compound & symmetry & functional & calculated energy band gap [eV] \\
\hline
LuPt & Pnma & r²SCAN & 0.00 \\